First-principles data

compound; method; remark; energy change for site exchange with a surface atom [eV]
a single Cu adatom on Al(111) with Ga in a quarter of its top layer; r²SCAN+rVV10; "the adatom is metastable, as it's lower once it enters or rearranges the surface; the added element's arrangement is assumed"; -0.730
a single Cu adatom on Ta(110) with Mn in a quarter of its top layer; PBEsol; "the clean slab's structure differs between functionals; the added element's arrangement is assumed"; 0.797
lone Ni adatom on 3% biaxially compressed Cu(100); r²SCAN+rVV10; -; -0.458